V_O near the SiO2/relaxed Si0.25Ge0.75(001) interface, 0.0 Å into the amorphous SiO2 from interface 1, at a site bonded to 2 Si | TASK (remark: one site in one model; shallow levels aren't counted) | thermodynamically stable charge state for all Fermi levels in the Si0.25Ge0.75 gap: 0.00 e